DFT results

We ran DFT-PBE on hexagonal V₃CrCN₃ (space group P6̄m2) (spin-restricted) and found that its shear modulus is 249 GPa and its Young's modulus is 596 GPa.
When tetragonal InTlCs₂Te₄ (space group I4̄2m) is calculated with r2SCAN+rVV10, the formation energy is -0.8 eV/atom.
When orthorhombic PtCuO₂ (space group Pmna) is calculated with DFT (r2SCAN), the largest atomic moment is 0.58 μB, the magnetisation is 0.00 T and the lead of parallel spins over the best other order is -32.9 meV per magnetic atom.
We ran hybrid DFT (HSE06) on triclinic Mo₂CuGdK₂O₁₀ (space group P1̄) and found that its calculated least direct gap is 3.36 eV and its density is 4.33 g/cm³.